the gas-phase abstraction Cu(hfac)(vtms) + CH3 → Cu(Si(CH2)(CH3)2(CHCH2))(hfac) + CH4 (hfac: hexafluoroacetylacetonate, vtms: vinyltrimethylsilane, SiC5H12) was studied in ωB97X-D3(BJ), where its Δ_rS(298 K, 1 bar) equals -2.6 J/(mol K) and its zero-point energy correction to the reaction enthalpy equals 7.0 kJ mol⁻¹.
gaseous TeMe(NHtBu) (name: (tert-butylamido)(methyl)tellurium) was studied in G0W0@ωB97X-D3(BJ)//ωB97X-D3(BJ) (remark: not checked against measurements), where its negative of the energy of occupied level 14 relative to vacuum, counted from the highest, degenerate levels grouped equals 18.8 eV, its negative of the energy of occupied level 15 relative to vacuum, counted from the highest, degenerate levels grouped equals 22.3 eV, its negative of the energy of occupied level 16 relative to vacuum, counted from the highest, degenerate levels grouped equals 22.7 eV, its negative of the energy of occupied level 17 relative to vacuum, counted from the highest, degenerate levels grouped equals 24.2 eV and its negative of the energy of occupied level 18 relative to vacuum, counted from the highest, degenerate levels grouped equals 27.4 eV.
the transition state for O diffusion into Ir(100) (oxygen coverage 1.7 nm⁻², connecting the most favorable sites at most 2.15 Å and 2.15–4.3 Å beneath the surface) was studied in rev-vdW-DF2 (remark: the real surface reconstructs, unlike this one; the saddle leads to a state with a displaced host atom), where its vertical position of O above the clean surface's outermost atoms equals -1.16 angstrom, its minimum O–Ir interatomic distance equals 1.98 angstrom and its q_Bader(O) equals -0.79 e.
the reaction Cu(hfac)2(g) + 7/3 Al(C2H5)3(g) → CuAl2(s) + 1/3 Al(C2H5)2(hfac)(g) + CF2CCHCCF(g) + 19/3 C2H4(g) + 10/3 CO(g) + 7 HF(g) (hfac: hexafluoroacetylacetonate) was studied in r²SCAN+rVV10//rev-vdW-DF2 (remark: this method missed its lab check, putting depositions too far uphill), where its ΔE_elec of reaction equals 10.78 eV, its reaction free energy ΔG(T = 200 °C, p_i = 1 bar for each gas) equals -0.74 eV, its reaction free energy ΔG(T = 300 °C, p_i = 1 bar for each gas) equals -2.94 eV and its reaction free energy ΔG(T = 400 °C, p_i = 1 bar for each gas) equals -5.12 eV.
Within HSE06 ΔSCF on r²SCAN geometries, the nearest metal to an H on metal at interstitial H (charge -1) in amorphous 3:2:1 indium-gallium-zinc oxide (remark: not checked against measurements; a learned potential made the glass; without the cell's charged background, about 0.2 eV higher per unit of positive charge; some sites aren't minima in HSE06; some sites include a lasting rearrangement of the glass; most sites probably have a lower form) is found to have an In 3d core-level shift (CLS) averaged over 16 In sites and referenced to the mean In binding energy in the defect-free film of -0.10 eV, a min. ΔBE(In 3d) (16 In sites, vs. mean In BE of the defect-free film) of -0.83 eV, an In 3d core-level binding energy shift relative to the In average in the defect-free film (maximum over 16 sites where the atom is In) of 0.37 eV, a ΔBE(In 3d) vs. the defect-free film's In mean, avg. of the 5 sites bonded to 4 O + 1 H of -0.18 eV and a ΔBE(In 3d) vs. the defect-free film's In mean, avg. of the 10 sites bonded to 5 O + 1 H of -0.03 eV.
Within optB88-vdW//rev-vdW-DF2, *N2H4 → *NH2NH + *H on CO*-precovered Ru(0001), 9.8 CO* nm⁻² (in-plane cell area 1.02 nm²) (remark: the same calculation in rev-vdW-DF2 missed its lab check on clean surfaces' barriers) is found to have a barrier height from the adsorbed reactant to the transition state of 1.23 eV, a reverse barrier referenced to the products adsorbed separately of 1.66 eV and a ΔΔE_TS (covered − clean, each vs. gas phase) of -0.21 eV.
Within optB86b-vdW on r²SCAN geometries, La diffusion via vacancies in cubic AuAl2 (purple gold) [Fm-3m, #225] (substitutional on the Al site, paired with V_Al) (remark: the same calculation in r2SCAN missed its lab check; an upper bound) is found to have a diffusion activation energy at constant vacancy concentration of -0.53 eV.
As_i diffusion in rhombohedral lanthanum aluminum oxide [R-3c, #167] (path: the lowest for long-range travel, charge -1) was studied in DFT-HSE06 (remark: rough, as the host's stress is far from linear; depends on the cell's size; a rival form or path lies close; not checked against measurements), where its pressure derivative of the migration barrier, dE_m/dP equals 7.9 Å³, its strain derivative of the migration barrier for biaxial strain in the (001) plane (tensile positive) equals -102 meV/%, its smallest signed change in migration barrier per unit tensile strain over all orientations, uniaxial stress along [100] equals -150 meV/% and its largest (most positive) strain coefficient of the migration energy among orientations, under uniaxial tension along [100] equals 42 meV/%.
the SiH2I/CoSi(100) adsorption system (Co/Si-terminated, precovered with 13.7 Si atoms nm⁻²) (in-plane cell area 1.17 nm²) was studied in rev-vdW-DF2 (remark: this method missed its lab check on clean surfaces), where its ΔE_f (vs. SiH4(g), HI(g), H2(g)) equals -1.62 eV and its adsorption energy relative to that on the clean surface (positive = destabilized) equals 1.11 eV.
the reaction Zr(N(CH3)2)* → Zr(CH3NCH2)* + H* on Al-terminated D023-ZrAl3(110) was studied in harmonic transition-state theory on r²SCAN+rVV10//rev-vdW-DF2 (remark: the same calculation in rev-vdW-DF2 missed its lab check on barriers; the barrier may be too low, as DFT didn't follow the whole path), where its log10(k_f/s⁻¹) at 200 °C equals 4.9, its log10(k_f/s⁻¹) at 300 °C equals 6.1, its log10(k_f/s⁻¹) at 400 °C equals 6.9 and its log10 k_b (s⁻¹ per site, unit coverages) at 300 °C equals 8.0.
Within r²SCAN+rVV10, zinc blende AlN with Li on 8.33% of the cation sites and Ti on 16.7% of the cation sites (stress-free, one quasi-random Al36Ti8Li4N48 cell) is found to have a unit-cell volume per cation site of 21.56 Å³.
A vacancy–Sn defect pair (V_Si–Sn_Si) in low quartz (silicon dioxide) (net magnetization 0 μB (q = 0), 1 μB (q = -1)) was studied in HISS (remark: a lower electronic state was found; the same atoms are lower as another defect; such values missed their lab check), where its E(q = 0, R_eq of q = -1) − E(q = 0, R_eq of q = 0) equals 4.25 eV and its E(q = -1, R_eq of q = 0) − E(q = -1, R_eq of q = -1) equals 3.46 eV.
Within HSE06 ΔSCF on r²SCAN geometries, a F–Ca defect pair (F_O–Ca_Ga) in monoclinic gallia (charge 0, on the O site with 3 Ga at 1.84 to 1.94 Å and the Ga site with 6 O at 1.94 to 2.07 Å, atom: Ca with 5 O at 2.15 to 2.31 Å and 1 F at 2.25 Å, part of the defect) (remark: such values missed their lab check, which had only other elements) is found to have a Ca 2p binding energy minus that of calcium substituting for gallium in charge state -1 of 0.88 eV.
Within HSE06 on r²SCAN+rVV10 geometries, Zn/Ge co-substituted AlN in the layered hexagonal phase, kept flat, with cation-site fractions of 8.33% and 8.33%, respectively (no applied stress, one SQS realization with cell contents Al40Zn4Ge4N48) (remark: not checked against measurements) is found to have a total energy difference with respect to the wurtzite phase of 267.2 meV per formula unit.
Li interstitial at the interstitial-type Frank partial dislocation in cubic Si (elemental silicon) [Fd-3m, #227] (Burgers vector 1/3⟨111⟩, line along ⟨110⟩, fault plane (111), core structure: 5/7 ring, with every atom fourfold, one defect per 15.4 Å of line) was studied in DFT-r2SCAN, where its shortest interatomic distance to Li at the core in charge state +1 equals 2.54 angstrom, its Löwdin atomic charge of Li at the dislocation core (defect charge state +1) equals 0.75 e, its distance of the lowest-energy site from the dislocation core centre, charge state +1 equals 2.5 angstrom and its Voronoi excess volume, before segregation, of its most favourable core site at charge +1 equals 1.1 %.
Within r²SCAN with a full core hole, an O atom (neighbours Ga at 1.85 Å (which has 4 O), Zn at 1.91 Å (4 O), In at 2.16 Å (5 O); 1.68 Å from the defect) at an O vacancy (charge +2; the missing O was bonded to 1 In, 1 Ga and 2 Zn; nearest metals Zn at 1.9 Å, Ga at 2.0 Å, Zn at 2.4 Å, In at 2.5 Å and Ga at 3.2 Å) in amorphous InGaZnO4 (broadening = 1 eV, energy calibrated to expt. ZnO peak) (remark: such values missed their lab check; a learned potential made the glass) is found to have an O K-edge onset energy (σ = 0.25 Mb) of 531.90 eV, an intensity-weighted mean energy of the O K-edge absorption (528–548 eV) of 538.72 eV, a photon energy of the 1st of 2 absorption maxima at the oxygen K edge of 533.8 eV and an absorption peak position E_peak at the O K edge (peak 2 of 2) of 547.1 eV.